Relaxed structures from a DFT study of CH3 adsorbed on Si-terminated tetragonal WSi2(112) precovered with 4.8 CH3 per nm²

They can include metastable forms and reference structures, such as a clean host or a free molecule. Learned potentials proposed many of the starting structures, and made any amorphous part.

A slab (C7H21Si60W24), relaxed in rev-vdW-DF2 with the first 48 atoms held:
112
Lattice="12.8777 0 0 -3.2607 9.6582 0 0 0 25" pbc="T T F"
Si 3.079 3.092 6
Si 9.518 3.092 6
Si -0.154 6.311 6
Si 6.285 6.311 6
Si 3.051 9.531 6
Si 9.49 9.531 6
Si 5.51 2.3 6.67
Si 11.949 2.3 6.67
Si 2.276 5.519 6.67
Si 8.715 5.519 6.67
Si -0.957 8.739 6.67
Si 5.482 8.739 6.67
W 1.479 1.485 7.322
W 7.918 1.485 7.322
W 4.685 4.705 7.322
W 11.124 4.705 7.322
W 1.451 7.924 7.322
W 7.89 7.924 7.322
Si 3.887 0.671 7.973
Si 10.326 0.671 7.973
Si 0.654 3.89 7.973
Si 7.093 3.89 7.973
Si 3.86 7.109 7.973
Si 10.299 7.109 7.973
Si 3.085 3.098 8.643
Si 9.524 3.098 8.643
Si -0.148 6.317 8.643
Si 6.29 6.317 8.643
Si 3.057 9.537 8.643
Si 9.496 9.537 8.643
W 5.493 2.283 9.294
W 11.932 2.283 9.294
W 2.26 5.503 9.294
W 8.699 5.503 9.294
W -0.973 8.722 9.294
W 5.465 8.722 9.294
Si 1.462 1.468 9.946
Si 7.901 1.468 9.946
Si 4.668 4.688 9.946
Si 11.107 4.688 9.946
Si 1.435 7.907 9.946
Si 7.874 7.907 9.946
Si 3.893 0.676 10.616
Si 10.332 0.676 10.616
Si 0.66 3.896 10.616
Si 7.099 3.896 10.616
Si 3.866 7.115 10.616
Si 10.304 7.115 10.616
W 3.085 3.101 11.249
W -0.16 6.306 11.232
W 3.07 9.552 11.242
W 9.526 3.103 11.261
W 6.294 6.32 11.256
W 9.497 9.54 11.25
Si 5.509 2.301 11.881
Si 11.942 2.316 11.896
Si 2.242 5.549 11.888
Si 8.728 5.516 11.896
Si -0.931 8.707 11.888
Si 5.48 8.74 11.881
Si 1.455 1.462 12.768
Si 7.893 1.466 12.79
Si 4.649 4.678 12.782
Si 11.154 4.739 12.79
Si 7.867 7.899 12.785
Si 1.311 7.781 13.05
W 3.907 0.686 13.131
W 10.344 0.687 13.134
W 0.69 3.914 13.147
W 7.106 3.914 13.137
W 3.876 7.13 13.132
W 10.321 7.147 13.148
Si 9.49 3.073 13.85
Si 2.997 9.479 13.823
Si 9.444 9.511 13.844
Si 3.057 3.037 13.851
Si 6.241 6.282 13.859
Si -0.291 6.171 14.321
Si 12.028 2.304 14.519
Si 5.544 2.352 14.505
Si 2.398 5.482 14.488
Si 8.69 5.629 14.518
Si -0.975 8.838 14.487
Si 5.514 8.791 14.503
C -0.52 5.933 16.221
C 11.943 2.191 16.423
C 5.541 2.316 16.408
C 2.681 5.465 16.375
C 8.579 5.564 16.422
C 5.503 8.778 16.407
C -1.005 9.125 16.374
H 2.035 0.536 16.529
H -0.271 4.902 16.503
H 3.755 5.275 16.535
H -1.558 6.148 16.505
H 11.424 1.272 16.733
H 7.659 5.05 16.74
H 8.53 0.131 16.777
H 4.811 1.596 16.805
H 6.548 2.044 16.765
H 11.396 3.055 16.83
H 5.306 3.32 16.796
H 9.442 5.021 16.837
H 2.45 6.453 16.805
H 0.132 6.606 16.797
H 8.586 6.585 16.836
H 4.768 8.066 16.81
H 6.506 8.507 16.774
H -0.012 8.923 16.806
H 0.08 2.195 16.851
H 2.095 4.696 16.898
H -1.759 8.52 16.896

A slab (C7H21Si60W24), relaxed in rev-vdW-DF2 with the first 48 atoms held:
112
Lattice="12.8777 0 0 -3.2607 9.6582 0 0 0 25" pbc="T T F"
Si 3.079 3.092 6
Si 9.518 3.092 6
Si -0.154 6.311 6
Si 6.285 6.311 6
Si 3.051 9.531 6
Si 9.49 9.531 6
Si 5.51 2.3 6.67
Si 11.949 2.3 6.67
Si 2.276 5.519 6.67
Si 8.715 5.519 6.67
Si -0.957 8.739 6.67
Si 5.482 8.739 6.67
W 1.479 1.485 7.322
W 7.918 1.485 7.322
W 4.685 4.705 7.322
W 11.124 4.705 7.322
W 1.451 7.924 7.322
W 7.89 7.924 7.322
Si 3.887 0.671 7.973
Si 10.326 0.671 7.973
Si 0.654 3.89 7.973
Si 7.093 3.89 7.973
Si 3.86 7.109 7.973
Si 10.299 7.109 7.973
Si 3.085 3.098 8.643
Si 9.524 3.098 8.643
Si -0.148 6.317 8.643
Si 6.29 6.317 8.643
Si 3.057 9.537 8.643
Si 9.496 9.537 8.643
W 5.493 2.283 9.294
W 11.932 2.283 9.294
W 2.26 5.503 9.294
W 8.699 5.503 9.294
W -0.973 8.722 9.294
W 5.465 8.722 9.294
Si 1.462 1.468 9.946
Si 7.901 1.468 9.946
Si 4.668 4.688 9.946
Si 11.107 4.688 9.946
Si 1.435 7.907 9.946
Si 7.874 7.907 9.946
Si 3.893 0.676 10.616
Si 10.332 0.676 10.616
Si 0.66 3.896 10.616
Si 7.099 3.896 10.616
Si 3.866 7.115 10.616
Si 10.304 7.115 10.616
W 9.524 3.101 11.249
W 6.279 6.306 11.232
W 3.058 9.54 11.25
W 9.509 9.552 11.242
W 3.087 3.103 11.261
W -0.145 6.32 11.256
Si 5.503 2.316 11.897
Si 11.948 2.301 11.881
Si 2.289 5.516 11.897
Si 8.681 5.549 11.888
Si -0.959 8.74 11.881
Si 5.508 8.707 11.888
Si 1.454 1.466 12.791
Si 7.894 1.462 12.768
Si 4.715 4.738 12.79
Si 11.088 4.678 12.782
Si 1.428 7.899 12.786
Si 7.75 7.781 13.05
W 3.905 0.687 13.134
W 10.345 0.685 13.131
W 0.667 3.914 13.137
W 7.128 3.914 13.147
W 3.882 7.147 13.148
W 10.315 7.129 13.132
Si 3.006 9.51 13.844
Si 9.435 9.478 13.823
Si 9.495 3.037 13.851
Si 3.051 3.072 13.85
Si -0.198 6.282 13.859
Si 6.146 6.17 14.322
Si 5.593 2.3 14.519
Si 11.983 2.352 14.504
Si 8.836 5.482 14.488
Si 2.251 5.629 14.518
Si -0.926 8.793 14.503
Si 5.465 8.836 14.488
C 5.916 5.931 16.222
C 5.511 2.185 16.424
C 11.98 2.315 16.407
C 9.118 5.464 16.376
C 2.137 5.565 16.422
C -0.939 8.782 16.406
C 5.438 9.123 16.374
H 8.483 0.534 16.53
H 6.151 4.895 16.5
H 10.19 5.266 16.536
H 4.881 6.159 16.508
H 5.008 1.258 16.733
H 1.225 5.039 16.739
H 2.088 0.136 16.774
H 11.242 1.603 16.804
H 0.106 2.031 16.763
H 4.95 3.04 16.832
H -1.121 3.321 16.797
H 3.008 5.035 16.84
H 8.895 6.454 16.804
H 2.129 6.587 16.834
H 6.578 6.593 16.799
H -1.674 8.071 16.81
H 0.064 8.511 16.775
H 6.43 8.915 16.806
H 6.527 2.206 16.85
H 8.526 4.7 16.899
H 4.681 8.521 16.896

A slab (C7H21Si60W24), relaxed in rev-vdW-DF2 with the first 48 atoms held:
112
Lattice="12.8777 0 0 -3.2607 9.6582 0 0 0 25" pbc="T T F"
Si 3.079 3.092 6
Si 9.518 3.092 6
Si -0.154 6.311 6
Si 6.285 6.311 6
Si 3.051 9.531 6
Si 9.49 9.531 6
Si 5.51 2.3 6.67
Si 11.949 2.3 6.67
Si 2.276 5.519 6.67
Si 8.715 5.519 6.67
Si -0.957 8.739 6.67
Si 5.482 8.739 6.67
W 1.479 1.485 7.322
W 7.918 1.485 7.322
W 4.685 4.705 7.322
W 11.124 4.705 7.322
W 1.451 7.924 7.322
W 7.89 7.924 7.322
Si 3.887 0.671 7.973
Si 10.326 0.671 7.973
Si 0.654 3.89 7.973
Si 7.093 3.89 7.973
Si 3.86 7.109 7.973
Si 10.299 7.109 7.973
Si 3.085 3.098 8.643
Si 9.524 3.098 8.643
Si -0.148 6.317 8.643
Si 6.29 6.317 8.643
Si 3.057 9.537 8.643
Si 9.496 9.537 8.643
W 5.493 2.283 9.294
W 11.932 2.283 9.294
W 2.26 5.503 9.294
W 8.699 5.503 9.294
W -0.973 8.722 9.294
W 5.465 8.722 9.294
Si 1.462 1.468 9.946
Si 7.901 1.468 9.946
Si 4.668 4.688 9.946
Si 11.107 4.688 9.946
Si 1.435 7.907 9.946
Si 7.874 7.907 9.946
Si 3.893 0.676 10.616
Si 10.332 0.676 10.616
Si 0.66 3.896 10.616
Si 7.099 3.896 10.616
Si 3.866 7.115 10.616
Si 10.304 7.115 10.616
W 3.085 3.101 11.249
W -0.16 6.306 11.232
W 9.497 9.54 11.25
W 3.07 9.552 11.242
W 9.526 3.104 11.261
W 6.294 6.32 11.256
Si 5.509 2.301 11.881
Si 11.942 2.316 11.897
Si 2.242 5.548 11.888
Si 8.728 5.516 11.897
Si -0.931 8.707 11.888
Si 5.48 8.74 11.881
Si 1.455 1.462 12.768
Si 7.892 1.466 12.791
Si 4.65 4.679 12.781
Si 11.154 4.739 12.79
Si 7.866 7.899 12.785
Si 1.312 7.782 13.046
W 3.907 0.685 13.131
W 10.344 0.688 13.134
W 0.69 3.914 13.147
W 7.106 3.914 13.137
W 3.876 7.13 13.132
W 10.321 7.147 13.148
Si 9.489 3.072 13.85
Si 2.996 9.479 13.824
Si 9.444 9.511 13.844
Si 3.056 3.038 13.851
Si 6.24 6.283 13.859
Si -0.292 6.172 14.322
Si 12.031 2.301 14.519
Si 5.542 2.355 14.504
Si 2.396 5.485 14.488
Si 8.687 5.632 14.518
Si -0.973 8.836 14.487
Si 5.512 8.794 14.503
C -0.52 5.932 16.221
C 11.946 2.19 16.423
C 5.541 2.316 16.407
C 2.679 5.466 16.375
C 8.576 5.567 16.422
C 5.5 8.781 16.406
C -1.006 9.126 16.373
H 2.028 0.536 16.527
H -0.262 4.903 16.504
H 3.753 5.276 16.534
H -1.561 6.138 16.504
H 11.428 1.271 16.735
H 7.654 5.058 16.74
H 8.527 0.134 16.776
H 4.808 1.599 16.805
H 6.547 2.04 16.762
H 11.397 3.054 16.829
H 5.31 3.321 16.797
H 9.437 5.021 16.838
H 2.447 6.452 16.806
H 0.125 6.611 16.797
H 8.586 6.589 16.835
H 4.766 8.069 16.81
H 6.504 8.511 16.773
H -0.014 8.929 16.808
H 0.083 2.197 16.851
H 2.094 4.695 16.897
H -1.759 8.518 16.895

A slab (C7H21Si60W24), relaxed in rev-vdW-DF2 with the first 48 atoms held:
112
Lattice="12.8777 0 0 -3.2607 9.6582 0 0 0 25" pbc="T T F"
Si 3.079 3.092 6
Si 9.518 3.092 6
Si -0.154 6.311 6
Si 6.285 6.311 6
Si 3.051 9.531 6
Si 9.49 9.531 6
Si 5.51 2.3 6.67
Si 11.949 2.3 6.67
Si 2.276 5.519 6.67
Si 8.715 5.519 6.67
Si -0.957 8.739 6.67
Si 5.482 8.739 6.67
W 1.479 1.485 7.322
W 7.918 1.485 7.322
W 4.685 4.705 7.322
W 11.124 4.705 7.322
W 1.451 7.924 7.322
W 7.89 7.924 7.322
Si 3.887 0.671 7.973
Si 10.326 0.671 7.973
Si 0.654 3.89 7.973
Si 7.093 3.89 7.973
Si 3.86 7.109 7.973
Si 10.299 7.109 7.973
Si 3.085 3.098 8.643
Si 9.524 3.098 8.643
Si -0.148 6.317 8.643
Si 6.29 6.317 8.643
Si 3.057 9.537 8.643
Si 9.496 9.537 8.643
W 5.493 2.283 9.294
W 11.932 2.283 9.294
W 2.26 5.503 9.294
W 8.699 5.503 9.294
W -0.973 8.722 9.294
W 5.465 8.722 9.294
Si 1.462 1.468 9.946
Si 7.901 1.468 9.946
Si 4.668 4.688 9.946
Si 11.107 4.688 9.946
Si 1.435 7.907 9.946
Si 7.874 7.907 9.946
Si 3.893 0.676 10.616
Si 10.332 0.676 10.616
Si 0.66 3.896 10.616
Si 7.099 3.896 10.616
Si 3.866 7.115 10.616
Si 10.304 7.115 10.616
W 3.076 3.089 11.283
W 9.533 3.091 11.296
W -0.154 6.315 11.261
W 6.287 6.321 11.262
W 3.061 9.543 11.268
W 9.496 9.539 11.277
Si 5.513 2.294 11.893
Si 2.269 5.529 11.886
Si 8.72 5.527 11.889
Si -0.953 8.726 11.899
Si 5.481 8.742 11.886
Si 11.928 2.293 12.007
Si 1.531 1.436 12.571
Si 4.663 4.698 12.74
Si 7.856 7.9 12.734
Si 7.866 1.456 12.796
Si 11.134 4.706 12.775
Si 1.43 7.891 12.774
W 3.922 0.677 13.148
W 7.085 3.924 13.127
W 3.873 7.127 13.133
W 10.311 7.156 13.149
W 10.309 0.627 13.168
W 0.727 3.913 13.152
Si 9.374 3.225 13.844
Si 3.105 3.05 13.877
Si -0.152 6.231 13.87
Si 6.247 6.27 13.862
Si 3.015 9.474 13.879
Si 9.441 9.504 13.891
Si 5.582 2.352 14.52
Si 2.474 5.478 14.515
Si 8.642 5.701 14.525
Si -0.695 8.582 14.527
Si 5.524 8.67 14.504
Si 0.493 2.051 14.742
H 10.482 1.111 15.178
C 10.1 2.19 15.271
H 10.953 2.741 15.696
H 9.292 2.11 16.015
C 5.564 2.278 16.425
C 2.468 5.475 16.42
C 8.643 5.653 16.432
C -0.628 8.486 16.43
C 5.51 8.672 16.412
C 0.776 1.922 16.623
H 0.39 8.166 16.713
H 4.856 1.524 16.8
H 6.572 2.037 16.798
H 5.286 3.268 16.825
H 1.798 4.713 16.842
H 7.847 5.006 16.829
H 3.494 5.298 16.782
H 9.62 5.286 16.789
H 2.153 6.468 16.78
H 8.509 6.674 16.823
H -1.352 7.756 16.823
H 4.872 7.861 16.791
H 6.533 8.534 16.798
H 5.123 9.627 16.8
H 1.845 2.034 16.86
H -0.809 9.464 16.894
H 0.413 0.974 17.044
H 0.24 2.757 17.103

A slab (C6H18Si60W24), relaxed in rev-vdW-DF2 with the first 48 atoms held:
108
Lattice="12.8777 0 0 -3.2607 9.6582 0 0 0 25" pbc="T T F"
Si 3.079 3.092 6
Si 9.518 3.092 6
Si -0.154 6.311 6
Si 6.285 6.311 6
Si 3.051 9.531 6
Si 9.49 9.531 6
Si 5.51 2.3 6.67
Si 11.949 2.3 6.67
Si 2.276 5.519 6.67
Si 8.715 5.519 6.67
Si -0.957 8.739 6.67
Si 5.482 8.739 6.67
W 1.479 1.485 7.322
W 7.918 1.485 7.322
W 4.685 4.705 7.322
W 11.124 4.705 7.322
W 1.451 7.924 7.322
W 7.89 7.924 7.322
Si 3.887 0.671 7.973
Si 10.326 0.671 7.973
Si 0.654 3.89 7.973
Si 7.093 3.89 7.973
Si 3.86 7.109 7.973
Si 10.299 7.109 7.973
Si 3.085 3.098 8.643
Si 9.524 3.098 8.643
Si -0.148 6.317 8.643
Si 6.29 6.317 8.643
Si 3.057 9.537 8.643
Si 9.496 9.537 8.643
W 5.493 2.283 9.294
W 11.932 2.283 9.294
W 2.26 5.503 9.294
W 8.699 5.503 9.294
W -0.973 8.722 9.294
W 5.465 8.722 9.294
Si 1.462 1.468 9.946
Si 7.901 1.468 9.946
Si 4.668 4.688 9.946
Si 11.107 4.688 9.946
Si 1.435 7.907 9.946
Si 7.874 7.907 9.946
Si 3.893 0.676 10.616
Si 10.332 0.676 10.616
Si 0.66 3.896 10.616
Si 7.099 3.896 10.616
Si 3.866 7.115 10.616
Si 10.304 7.115 10.616
W 3.086 3.1 11.259
W 9.524 3.1 11.259
W -0.148 6.319 11.259
W 6.291 6.319 11.259
W 3.058 9.539 11.259
W 9.497 9.539 11.259
Si 5.509 2.301 11.888
Si 11.948 2.301 11.888
Si 2.276 5.521 11.888
Si 8.715 5.521 11.888
Si -0.957 8.74 11.888
Si 5.481 8.74 11.888
Si 1.454 1.462 12.795
Si 7.893 1.462 12.793
Si 4.66 4.682 12.794
Si 11.098 4.681 12.793
Si 1.426 7.901 12.794
Si 7.865 7.901 12.794
W 3.906 0.691 13.139
W 10.345 0.691 13.139
W 0.673 3.91 13.139
W 7.112 3.91 13.139
W 3.878 7.13 13.139
W 10.317 7.129 13.139
Si 3.045 3.059 13.871
Si 9.483 3.059 13.871
Si -0.189 6.279 13.871
Si 6.251 6.279 13.871
Si 3.017 9.498 13.871
Si 9.456 9.498 13.871
Si 5.552 2.348 14.509
Si 11.989 2.35 14.509
Si 2.318 5.568 14.509
Si 8.759 5.566 14.509
Si -0.914 8.787 14.509
Si 5.523 8.789 14.509
C 5.54 2.34 16.412
C 11.977 2.342 16.412
C 2.307 5.561 16.412
C 8.749 5.556 16.412
C -0.924 8.778 16.412
C 5.511 8.782 16.412
H 2.087 0.128 16.78
H 8.522 0.132 16.779
H 4.807 1.625 16.815
H 11.245 1.627 16.815
H 0.103 2.081 16.782
H 6.544 2.075 16.782
H 5.3 3.351 16.779
H 11.734 3.353 16.779
H 1.582 4.838 16.815
H 8.036 4.822 16.815
H 3.314 5.308 16.782
H 9.761 5.319 16.78
H 2.056 6.569 16.779
H 8.483 6.56 16.78
H -1.648 8.056 16.816
H 4.786 8.06 16.816
H 0.084 8.524 16.779
H 6.518 8.528 16.781
